At the optB88-vdW level, ZrTiGe₂O₈ (No. 82) (+2.4% isotropic strain within the (001) plane) shows a hole mass (harmonic mean over directions) of 1.015 m_e.
According to r2SCAN, cadmium beryllium sulfide (Cd₃Be₂S₅) (No. 44) has a hole mass (harmonic mean over directions) of 0.503 m_e, a shear modulus (Hill average) of 28.61 GPa, a Young's modulus (Hill average) of 75.82 GPa, a Poisson's ratio (Hill average) of 0.325 and a longitudinal speed of sound in a polycrystal of 5.130 km/s.